Calculated properties

[RPBE] h-tungsten(VI) oxide (P6/mmm) (remark: doubtful: it includes the strain energy of another functional's geometry): energy difference ΔE with respect to the P-421m phase = 41.45 meV atom⁻¹